## zirconium diselenide (ZrSe2) [Fd-3m]
r²SCAN+rVV10 results
mass density: 5.30 g/cc
E_compound − E_competing phases: 11 meV per atom
cohesive energy (E_coh): 5.35 eV atom⁻¹
experiment: ZrSe2 (P-3m1): density = 5.47 g/cm³, cohesive energy = 5.09 eV per atom (heats of formation)

## Mg2SnAs2 [P-3m1]
r²SCAN+rVV10 results
mass density: 4.48 g/cc
E_compound − E_competing phases: 98 meV per atom
cohesive energy (E_coh): 3.10 eV atom⁻¹

## Bi2O2(TeO3) [P1]
r²SCAN+rVV10 results
mass density: 8.00 g/cc
E_compound − E_competing phases: 10 meV per atom
cohesive energy (E_coh): 4.05 eV atom⁻¹
experiment: Bi2O2(TeO3) (smirnite, Aem2): density = 7.78 g/cm³ (specific gravity)

## Ag4Mn3O8 [R-3m]
r²SCAN+U results
mass density: 6.68 g/cc
E_compound − E_competing phases: 51 meV per atom

## rhombohedral tungsten disulfide
r²SCAN+rVV10 results
mass density: 7.58 g/cc
E_compound − E_competing phases: -915 meV per atom
cohesive energy (E_coh): 5.77 eV atom⁻¹
experiment: density = 7.73 g/cm³ (3R); WS2 (P63/mmc): cohesive energy = 5.78 eV per atom

## hexagonal Li3P [P63/mmc]
r²SCAN+rVV10 results
mass density: 1.48 g/cc
E_compound − E_competing phases: -111 meV per atom
cohesive energy (E_coh): 2.89 eV atom⁻¹
experiment: density = 1.44 g/cm³ (hexagonal, calculated from X-ray cell)

## FeMoN2 [P63/mmc]
r2SCAN results
mass density: 7.69 g/cc
E_compound − E_competing phases: -15 meV per atom
cohesive energy (E_coh): 5.37 eV atom⁻¹
density of states at the Fermi energy: 0.38 per eV per atom

## HgMnO3 [R-3c]
r2SCAN results
mass density: 9.53 g/cc
E_compound − E_competing phases: 135 meV per atom
cohesive energy (E_coh): 3.67 eV atom⁻¹

## KTlSe [Pmn21]
r²SCAN+rVV10 results
mass density: 5.17 g/cc
E_compound − E_competing phases: 49 meV per atom
cohesive energy (E_coh): 2.82 eV atom⁻¹

## BAsO3 [Fdd2]
r2SCAN results
mass density: 3.36 g/cc
cohesive energy (E_coh): 5.40 eV atom⁻¹

## Pd5P8S2 [P21/c]
rev-vdW-DF2 results
mass density: 5.36 g/cc
E_compound − E_competing phases: 9 meV per atom

## Sr2Pt2Ag [Immm]
r2SCAN results
mass density: 9.32 g/cc
E_compound − E_competing phases: -11 meV per atom
cohesive energy (E_coh): 4.31 eV atom⁻¹
density of states at the Fermi energy: 0.31 per eV per atom